DFT results

According to r2SCAN+D3(BJ), Sc2Bi2Sb2Te9 [#8] has a harmonic mean of the directional hole effective masses of 0.264 m0.

At the HSE06+D3 level, sulphur [#63] (at 3 GPa) (remark: doubtful) shows a harmonic mean of the directional hole effective masses of 0.527 m0.

According to rVV10, C6H14Fe2N4O4Te2 [#2] has a harmonic mean of the directional hole effective masses of 1.629 m0, a G_Hill of 4.37 GPa, an E_VRH of 11.68 GPa and a νH of 0.337.

At the DFT-LDA level, cyclohexaselenium (selenium) (at 3 GPa) shows a harmonic mean of the directional hole effective masses of 1.690 m0. In the lab, Se (trigonal, P3121) at ambient pressure shows a hole mass of 1.4 m_e (density-of-states).

According to DFT (PBEsol), Ba2AlGaSn2H2 [#156] (+2.25% uniaxial strain along [0001]) has a harmonic mean of the directional hole effective masses of 0.147 m0, a total energy per atom referenced to zero strain of 1.332 meV/atom and a uniaxial stress (+ tensile, − compressive) of 0.921 GPa.

According to DFT (PBEsol), K4BeAsP [R3m] (remark: doubtful) has a harmonic mean of the directional hole effective masses of 2.429 m0.

At the DFT (PBEsol) level, CaO2 [C2/c] (remark: doubtful) shows a harmonic mean of the directional hole effective masses of 2.343 m0.

According to optPBE-vdW, BaZrO3 [I4/mcm] (+4.5% shear strain between [100] and [001]) (remark: doubtful) has a harmonic mean of the directional hole effective masses of 1.802 m0.

At the DFT (PBEsol) level, Sn2TiO4 [#135] (-1.5% uniaxial strain along [110]) shows a harmonic mean of the directional hole effective masses of 0.741 m0, a total energy per atom referenced to zero strain of 1.392 meV/atom and a uniaxial stress (+ tensile, − compressive) of -1.718 GPa.

At the DFT (PBEsol) level, Cd2TeSO8 [#115] (on the lattice of Mg2TeSO8) (remark: doubtful) shows a harmonic mean of the directional hole effective masses of 3.675 m0.

At the MS-B86bl level, Kr [P63/mmc] (at 8 GPa) shows a harmonic mean of the directional hole effective masses of 1.159 m0.

According to DFT-LDA, Al2GaSe3 [#12] has a harmonic mean of the directional hole effective masses of 0.730 m0.

According to r2SCAN meta-GGA, SrBiFeTiO6 [R3] (remark: not the ground state; doubtful) has a harmonic mean of the directional hole effective masses of 1.090 m0.

According to r2SCAN meta-GGA, CdBe4S3Te2 [#44] (+3.38% shear strain between [001] and [100]) has a harmonic mean of the directional hole effective masses of 0.456 m0, a total energy per atom referenced to zero strain of 3.378 meV/atom and a shear stress component of 1.635 GPa.

At the EV93 level, C4H5N3O2 [P1] (at 2 GPa) shows a harmonic mean of the directional hole effective masses of 1.500 m0.

According to r2SCAN meta-GGA, MgSiS3 [#15] has a harmonic mean of the directional hole effective masses of 1.127 m0.

According to r2SCAN+D3(BJ), C16H6F4N2O2 [P21/c] (at 4 GPa) (remark: doubtful) has a harmonic mean of the directional hole effective masses of 3.012 m0.

At the DFT (PBEsol) level, a 2D sheet of PbFCl shows a harmonic mean of the directional hole effective masses of 0.889 m0 and an average in-plane Young's modulus Y2D of 52.49 N/m.

According to r2SCAN+D3(BJ), CH6BF4N3 [#160] (at 2 GPa) has a harmonic mean of the directional hole effective masses of 3.093 m0.

According to r2SCAN+rVV10, As2SeSBr2 [#6] has a harmonic mean of the directional hole effective masses of 1.123 m0.

At the r2SCAN meta-GGA level, Ga2Al4Sb5P [#156] shows a harmonic mean of the directional hole effective masses of 0.187 m0 and a median photon energy of the optical transitions of 3.896 eV.

According to r2SCAN meta-GGA, Pb4S3Te [C2/m] (remark: doubtful) has a harmonic mean of the directional hole effective masses of 0.152 m0.

At the r2SCAN meta-GGA level, P3Cl14Br [#87] (-2% uniaxial strain along [110]) (remark: doubtful) shows a harmonic mean of the directional hole effective masses of 4.747 m0.

According to rVV10, C10H6B2F4N4 [#12] (remark: doubtful) has a harmonic mean of the directional hole effective masses of 2.278 m0.

According to r2SCAN meta-GGA, α-zinc phosphide (+2.4% uniaxial strain along [001]) has a harmonic mean of the directional hole effective masses of 0.235 m0, a total energy per atom referenced to zero strain of 2.352 meV/atom and a uniaxial stress (+ tensile, − compressive) of 1.914 GPa.

According to r2SCAN meta-GGA, Cd3ZnSe2Te2 [#160] has a harmonic mean of the directional hole effective masses of 0.267 m0.

At the r2SCAN meta-GGA level, ordered Ga0.5Sc0.5N [#164] (remark: doubtful) shows a harmonic mean of the directional hole effective masses of 0.374 m0.

At the optB88-vdW level, Mg4CdHgS6 [#10] shows a harmonic mean of the directional hole effective masses of 0.666 m0.

According to DFT-LDA, YGeTaO6 [P312] (-2% biaxial strain in the (0001) plane) (remark: doubtful) has a harmonic mean of the directional hole effective masses of 2.084 m0.

According to DFT (PBEsol), Sr2NbN3 [#15] has a harmonic mean of the directional hole effective masses of 1.684 m0.

At the r2SCAN meta-GGA level, ordered In0.6Sc0.4N [#12] (+1% uniaxial strain along [001]) shows a harmonic mean of the directional hole effective masses of 0.465 m0, a total energy per atom referenced to zero strain of 1.217 meV/atom and a uniaxial stress (+ tensile, − compressive) of 3.459 GPa.

According to DFT (PBEsol), K2NiPbO4 [#10] (remark: doubtful: the gap is so narrow that the bands may be inverted) has a harmonic mean of the directional hole effective masses of 1.681 m0.